K2Cu2HfSe4 (C2/m) was studied in HSE06, where its calculated band gap equals 0.66 eV.

Within r2SCAN, C4 Hf1 Ta2 U1 (P6₃/mmc, no. 194) is found to have a calculated band gap of 0.00 eV.

Na1 Pb2 Rb1 Se3 (P1̄, no. 2) was studied in r2SCAN+rVV10, where its calculated band gap equals 1.33 eV.

NaCuFe2O4 (P21) was studied in r2SCAN, where its calculated band gap equals 1.68 eV.

Rb5NaSe3 (Amm2) was studied in HSE06, where its calculated band gap equals 2.63 eV.

Cu1 Lu2 O6 Ru1 (P2₁/c, no. 14) was studied in HSE06, where its calculated band gap equals 2.12 eV.

Within HSE06, As2 Cs1 Pt1 Rb1 (Cmcm, no. 63) is found to have a calculated band gap of 1.56 eV.

Ba4InNbO8 (Cmmm) was studied in DD-r2SCANH with spin-orbit coupling, where its calculated band gap equals 5.50 eV.

Cu1 K2 O6 Os1 (I4/mmm, no. 139) was studied in r2SCAN, where its calculated band gap equals 1.17 eV.

ferrous phosphite (P1̄, no. 2) was studied in r2SCAN+U, where its calculated band gap equals 3.48 eV.

Within HSE06, Be3 O4 Sr1 (P6̄2c, no. 190) is found to have a calculated band gap of 5.74 eV.

Within r2SCAN+rVV10, Au3 Cs3 P2 (Cmce, no. 64) is found to have a calculated band gap of 1.34 eV.

barium chloride iodide (P4/nmm, no. 129) was studied in G0W0 with spin-orbit coupling, where its calculated band gap equals 5.61 eV.

In the lab, TlBr (CsCl type, Pm-3m) shows a band gap of 2.68 eV. thallium monobromide (P6̄m2, no. 187) was studied in HSE06, where its calculated band gap equals 2.58 eV.

NaTlAg2F6 (P21/c) was studied in HSE06, where its calculated band gap equals 2.60 eV.

Within r2SCAN, Ca1 Co2 O6 (P3̄1m, no. 162) is found to have a calculated band gap of 0.00 eV.

Within r2SCAN+rVV10, ordered In₀.₅Ga₀.₅S (I4/mcm, no. 140) is found to have a calculated band gap of 0.11 eV.

C4 Cu1 Na1 Sr1 (Cm, no. 8) was studied in DD-r2SCANH with spin-orbit coupling, where its calculated band gap equals 3.55 eV.

Al1 Au1 O2 (I4₁/a, no. 88) (start: r²SCAN) was studied in GW (G₀W₀@r2SCAN), where its calculated band gap equals 1.65 eV.

beta-zinc(II) oxalate was studied in DD-r2SCANH with spin-orbit coupling, where its calculated band gap equals 7.17 eV.

Within HSE06+D3, ordered In₀.₅Ga₀.₅Se₀.₅S₀.₅ (P3̄m1, no. 164) is found to have a calculated band gap of 1.71 eV.

Within PBE, Be3 Tc1 (P6₃/mmc, no. 194) is found to have a calculated band gap of 0.00 eV.

Within r2SCAN+U, As1 F4 La1 Mn2 (P3m1, no. 156) is found to have a calculated band gap of 1.75 eV.

Within GW (G₀W₀@r2SCAN), As1 Ba2 I2 (C2/m, no. 12) (start: r²SCAN) is found to have a calculated band gap of 2.03 eV.

Within PBE, Tl3GaCl6 (P21/c) is found to have a calculated band gap of 2.81 eV.

Within HSE06, Mn2 O1 Se1 (P4̄m2, no. 115) is found to have a calculated band gap of 1.24 eV.

Ba1 Fe2 O5 Ra1 (C2, no. 5) was studied in HSE06, where its calculated band gap equals 4.05 eV.

Within HSE06, KOH·2H2O (P4mm) is found to have a calculated band gap of 6.77 eV.

Within BEEF-vdW, As1 Pt1 U1 (P6₃/mmc, no. 194) is found to have a calculated band gap of 0.00 eV.

Within DD-RSH-CAM with spin-orbit coupling, Hf3 Lu4 O12 (P1̄, no. 2) is found to have a calculated band gap of 7.40 eV.

Cu1 F5 Rb2 (P4/mmm, no. 123) was studied in HSE06, where its calculated band gap equals 3.58 eV.

Cs1 Fe2 Te3 (Cmcm, no. 63) was studied in r2SCAN+rVV10, where its calculated band gap equals 0.87 eV.